(0001) surface of ruthenium with every fcc hollow occupied by one hydrogen atom, surface Ru atom (bonded to 3 H and 9 Ru, and to Si of the adsorbate; 0.2 Å above the adsorbate-free surface's top heavy atom) beside intact adsorbed SiF2, θ = 0.99 nm⁻²; RPBE ΔSCF on r2SCAN+rVV10 geometries (remark: its lab check passed, but had no case like this; a bond of the surface opens); Ru 3d5/2 binding energy (referenced to the Fermi level, calibrated to one measured line) 280.03 eV; Ru 3d5/2 BE shift from the substrate signal 0.03 eV
clean RuAl(110), surface Ru atom (bonded to 6 Al and 4 Ru, and to 2 C of the adsorbate; 0.2 Å above the adsorbate-free surface's top heavy atom; one of 2 alike) beside intact adsorbed RuCp2, θ = 1.00 nm⁻²; r2SCAN ΔSCF on r2SCAN+rVV10 geometries (remark: its lab check passed, but had no case like this; partly dissociated, with a bond stretched by over 18%; its calibration, in a metal, may not carry over; at best metastable, as a reacted form is lower); Ru 3d5/2 binding energy (referenced to the Fermi level, calibrated to one measured line) 278.97 eV
bare GaN(10-10), Ru atom (bonded to 9 C, and to Ga of the surface) of intact adsorbed RuCp2, coverage 1.01 per nm²; HSE06 ΔSCF on r2SCAN+rVV10 geometries (remark: its lab check passed, but had no case like this; partly dissociated, with a bond stretched by over 18%; its calibration, in a metal, may not carry over; less sure for a transition metal in a compound); binding energy E_b of the ruthenium 3d5/2 level with respect to the vacuum level of the surface without adsorbates (calibrated to one measured line) 285.32 eV
clean CoSi₂(111) with the surface stacking sequence Si/Co/Si, Ru atom (in O3Ru; bonded to 3 O, and to Si and 2 Co of the surface) of reacted RuO4 (split into O3Ru (on Co and Si) and O (on Co and Si)), θ = 0.91 nm⁻²; PBEsol ΔSCF on r2SCAN+rVV10 geometries (remark: its lab check passed, but had no case like this; its calibration, in a metal, may not carry over; other products may be lower; less sure for a transition metal in a compound); Ru 3d5/2 binding energy (referenced to the Fermi level, calibrated to one measured line) 279.91 eV